{"formula": "gaseous TeMe2", "case": "name: dimethyltellurium", "xc": "binary-encounter-Bethe (BEB) theory on G0W0 levels//ωB97X-D3(BJ)", "remark": "not checked against measurements", "position of the maximum in the electron ionisation cross-section [eV]": 60}
{"formula": "gaseous SbH2Me", "case": "name: dihydrido(methyl)antimony", "xc": "binary-encounter-Bethe (BEB) theory on G0W0 levels//ωB97X-D3(BJ)", "remark": "not checked against measurements", "position of the maximum in the electron ionisation cross-section [eV]": 58}
{"formula": "gaseous AsS2", "case": "name: arsenic disulfide", "xc": "binary-encounter-Bethe (BEB) theory on G0W0 levels//ωB97X-D3(BJ)", "remark": "not checked against measurements", "position of the maximum in the electron ionisation cross-section [eV]": 57}
{"formula": "gaseous SnMe(CF3)", "case": "name: methyl(trifluoromethyl)tin", "xc": "binary-encounter-Bethe (BEB) theory on G0W0 levels//ωB97X-D3(BJ)", "remark": "not checked against measurements", "position of the maximum in the electron ionisation cross-section [eV]": 85}
{"formula": "gaseous PF2", "case": "name: phosphorus difluoride", "xc": "binary-encounter-Bethe (BEB) theory on G0W0 levels//ωB97X-D3(BJ)", "remark": "not checked against measurements", "position of the maximum in the electron ionisation cross-section [eV]": 96}
{"formula": "gaseous n-C3F7OCF=CF2", "case": "name: perfluoro(propyl vinyl ether)", "xc": "binary-encounter-Bethe (BEB) theory on G0W0 levels//ωB97X-D3(BJ)", "remark": "not checked against measurements", "position of the maximum in the electron ionisation cross-section [eV]": 116}
{"formula": "gaseous SeH(SH)", "case": "name: hydrido(sulfanyl)selenium", "xc": "binary-encounter-Bethe (BEB) theory on G0W0 levels//ωB97X-D3(BJ)", "remark": "not checked against measurements", "position of the maximum in the electron ionisation cross-section [eV]": 58}
{"formula": "gaseous SeH(iPr)", "case": "name: hydrido(isopropyl)selenium", "xc": "binary-encounter-Bethe (BEB) theory on G0W0 levels//ωB97X-D3(BJ)", "remark": "not checked against measurements", "position of the maximum in the electron ionisation cross-section [eV]": 66}